Simulation summary

compound, space group, case, method, average nearest-neighbor distance [angstrom], distance between the top and bottom atomic planes of the slab [angstrom], shortest interatomic distance [angstrom]
(110) PtHfS₂Se₂ surface, Imm2, t_film = 15.8 Å, PBE, 2.468, 13.70, 2.391
(010) AlGaInAs₃ surface, Imm2, t_film = 10.4 Å, PBE, 2.508, 8.981, 2.437
(010) Ti₇ZrN₄ surface, Amm2, t_film = 7.0 Å, PBE, 2.045, 6.044, 1.984
(100) SnLa₂S₅ surface, Pbam, t_film = 4.0 Å, PBE, 2.728, 3.156, 2.630
(112̄0) Ga₃NPAs surface, P3m1, t_film = 3.7 Å, PBE, 2.122, 2.773, 1.878
(110) AgSe surface, F4̄3m, t_film = 8.3 Å, PBEsol, 2.476, 6.636, 2.467
(110) half-Heusler NiTiSi surface, -, t_film = 3.9 Å, PBEsol, 2.259, 1.885, 2.214
(101̄0) TaSiC₂ surface, P6₃mc, t_film = 8.4 Å, PBE, 1.920, 7.615, 1.805